Computed values

## bare β-Ga2O3(010), Ta atom (in Cl4Ta; bonded to 4 Cl, and to 2 O of the surface) of reacted TaCl5 (split into Cl4Ta (on Ga and O) and Cl (on Ga)), coverage 0.73 per nm²
r²SCAN ΔSCF on r²SCAN+rVV10 geometries results
remark: not checked against measurements; the surface is metastable, as it has a lower form; other products may be lower; less sure for a transition metal in a compound
initial-state Ta 4f7/2 chemical shift referenced to Ta bonded to 5 Cl atoms in the free TaCl5 molecule: -0.28 eV